compound	space group	system	functional	remark	result
Cd3Au	#221	(111)-oriented surface, 4.9 Å film	GGA-PBEsol	-	computed band-gap energy 0.00 eV
ordered Zr0.5Ti0.5N	#166	O-on-N substitution (next to 3 Ti and 3 Zr), 1 in 16	DFT-LDA	-	substitutional energy -1.77 eV
Cu2Pt	#139	-	GGA-PBEsol	-	enthalpy of formation -0.11 eV atom⁻¹
SnTiBa2O6	#123	-	r²SCAN	doubtful: it includes the strain energy of another functional's geometry	enthalpy of formation -2.95 eV atom⁻¹
Mn2As	#129	(100)-oriented surface, 5.3 Å film	GGA-PBEsol	-	total magnetic moment per atom 1.93 μB per atom
NiAs-type CrTe	#194	-	DFT-LDA	doubtful: it includes the strain energy of another functional's geometry	enthalpy of formation 0.24 eV atom⁻¹
HgCd2SSe2	#44	(100)-oriented surface, 8.5 Å film	PBE+D3	-	electron affinity 4.50 eV
Al5Cd2	#139	Ga-on-Cd substitution, 1 in 10	GGA-PBEsol	-	substitutional energy -0.20 eV